crystal	system	method	remark	result
(111) face of bare gold	ordered monolayer of the carboxylic acid C19H38O2 (R-COOH → RCOO* + ½ H2, R = octadecyl), 3.92 molecules/nm², 2 per cell	BEEF-vdW on rev-vdW-DF2 geometries	this kind of calculation missed its lab check; such changes were mostly too negative; without the herringbone reconstruction	work function change upon coating -0.52 eV
bare Cu(111)	ordered monolayer of the sulfonic acid C4H10O3S (R-SO3H → RSO3* + ½ H2, R = butyl), 4.55 molecules per nm², 1 per cell	rev-vdW-DF2	this kind of calculation missed its lab check; such changes were mostly too negative	work function change upon coating -0.17 eV
bare anatase TiO2(101)	ordered monolayer of the carboxylic acid C9H18O2 (R-COOH → RCOO* + H*, R = octyl, H* on a surface anion), 2.58 molecules per nm², 1 per cell	r2SCAN+rVV10 on rev-vdW-DF2 geometries	this kind of calculation missed its lab check; such changes were mostly too negative	work function change upon coating (vacuum level shift, no band bending) -1.35 eV
bare monoclinic ZrO2(-111)	ordered monolayer of the alcohol C12H26O (R-OH → RO* + H*, R = dodecyl, H* on a surface anion), 2.25 molecules per nm², 1 per cell	rev-vdW-DF2	this kind of calculation missed its lab check; such changes were mostly too negative	work function change upon coating (vacuum level shift, no band bending) -0.55 eV
(0001) face of bare ruthenium	ordered monolayer of the carboxylic acid C11H5F17O2 (R-COOH → RCOO* + ½ H2, R = 1H,1H,2H,2H-perfluorodecyl), 3.17 molecules/nm², 2 per cell	rev-vdW-DF2	this kind of calculation missed its lab check; such changes were mostly too negative	work function change upon coating -0.08 eV
bare W(110)	ordered monolayer of the carboxylic acid C13H10O2 (R-COOH → RCOO* + ½ H2, R = biphenyl-4-yl), 3.54 molecules per nm², 1 per cell	rev-vdW-DF2	this kind of calculation missed its lab check; such changes were mostly too negative; a carboxylate has bent over, and binds through its carbon too	work function change upon coating -1.01 eV
α-quartz SiO2(0001) with 9.7 geminal silanols per nm²	ordered monolayer of the aminosilane C12H29NSi (O-H* + R-SiMe2(NMe2) → O-SiMe2R* + HNMe2, R = octyl), 1.95 molecules per nm², 2 per cell	r2SCAN+rVV10 on rev-vdW-DF2 geometries	this kind of calculation missed its lab check; such changes were mostly too negative	work function change upon coating (vacuum level shift, no band bending) -0.91 eV
bare Mo(110)	ordered monolayer of the thiol C11H24OS (R-SH → RS* + ½ H2, R = 11-hydroxyundecyl), 4.77 molecules per nm², 1 per cell	rev-vdW-DF2	this kind of calculation missed its lab check; such changes were mostly too negative	work function change upon coating -2.75 eV
(111) face of bare silver	ordered monolayer of the phosphonic acid C10H6F17O3P (R-PO(OH)2 → RPO3H* + ½ H2, R = 1H,1H,2H,2H-perfluorodecyl), 3.47 molecules/nm², 1 per cell	BEEF-vdW on rev-vdW-DF2 geometries	this kind of calculation missed its lab check; such changes were mostly too negative	work function change upon coating 1.42 eV
pristine Cu2O(111)	ordered monolayer of the phosphonic acid C2H7O3P (R-PO(OH)2 → RPO3H* + H*, R = ethyl, H* on a surface anion), 4.84 molecules/nm², 3 per cell	BEEF-vdW on rev-vdW-DF2 geometries	this kind of calculation missed its lab check; such changes were mostly too negative; a non-stoichiometric surface may be more stable; not every molecule is bonded to the surface; protons moved, so the layer isn't quite the equation's product; includes a rearrangement of the surface	work function change upon coating (vacuum level shift, no band bending) -0.99 eV
bare α-Al2O3(0001)	ordered monolayer of the phosphonic acid C11H25O3P (R-PO(OH)2 → RPO3H* + H*, R = undecyl, H* on a surface anion), 3.41 molecules per nm², 2 per cell	BEEF-vdW on rev-vdW-DF2 geometries	this kind of calculation missed its lab check; such changes were mostly too negative; protons moved, so the layer isn't quite the equation's product; includes a rearrangement of the surface	work function change upon coating (vacuum level shift, no band bending) 0.16 eV
(111) face of bare iridium	ordered monolayer of the carboxylic acid C19H38O2 (R-COOH → RCOO* + ½ H2, R = octadecyl), 5.24 molecules/nm², 1 per cell	r2SCAN+rVV10 on rev-vdW-DF2 geometries	this kind of calculation missed its lab check; such changes were mostly too negative	work function change upon coating -2.40 eV
pristine TiN(100)	ordered monolayer of the thiol C12H26S (R-SH → RS* + ½ H2, R = dodecyl), 4.48 molecules/nm², 2 per cell	r2SCAN+rVV10 on rev-vdW-DF2 geometries	this kind of calculation missed its lab check; such changes were mostly too negative	work function change upon coating 1.08 eV
bare monoclinic WO3(001)	ordered monolayer of the phosphonic acid C11H25O3P (R-PO(OH)2 → RPO3H* + H*, R = undecyl, H* on a surface anion), 1.84 molecules per nm², 1 per cell	r2SCAN+rVV10 on rev-vdW-DF2 geometries	this kind of calculation missed its lab check; such changes were mostly too negative; protons moved, so the layer isn't quite the equation's product	work function change upon coating (vacuum level shift, no band bending) -1.25 eV
bare Co(0001)	ordered monolayer of the carboxylic acid C5H10O2 (R-COOH → RCOO* + ½ H2, R = butyl), 3.81 molecules per nm², 1 per cell	rev-vdW-DF2	this kind of calculation missed its lab check; such changes were mostly too negative	work function change upon coating -1.41 eV
bare monoclinic HfO2(-111)	ordered monolayer of the phosphonic acid C12H11O3P (R-PO(OH)2 → RPO3H* + H*, R = biphenyl-4-yl, H* on a surface anion), 2.29 molecules per nm², 1 per cell	optB88-vdW on rev-vdW-DF2 geometries	this kind of calculation missed its lab check; such changes were mostly too negative	work function change upon coating (vacuum level shift, no band bending) -1.00 eV
4H-SiC(0001), with one OH on each top Si atom	ordered monolayer of the silanetriol C8H20O3Si (O-H* + R-Si(OH)3 → O-Si(OH)2R* + H2O, R = octyl), 4.07 molecules/nm², 1 per cell	r2SCAN+rVV10 on rev-vdW-DF2 geometries	this kind of calculation missed its lab check; on the hexagonally stacked one of this polytype's two terraces; such changes were mostly too negative; the silanes aren't cross-linked	work function change upon coating (vacuum level shift, no band bending) 0.43 eV
(111) face of bare platinum	ordered monolayer of the thiol C12H10S (R-SH → RS* + ½ H2, R = biphenyl-4-yl), 4.28 molecules/nm², 2 per cell	optB88-vdW on rev-vdW-DF2 geometries	this kind of calculation missed its lab check; such changes were mostly too negative; noisy by about 0.05 eV	work function change upon coating -2.22 eV
H–Si(100)-2×1 (two H per dimer, one on each Si)	ordered monolayer of the alkene C20H40 (Si-H* + R-CH=CH2 → Si-CH2CH2R*, R = octadecyl), 3.38 molecules/nm², 2 per cell	optB88-vdW on rev-vdW-DF2 geometries	this kind of calculation missed its lab check; such changes were mostly too negative	work function change upon coating (vacuum level shift, no band bending) -0.71 eV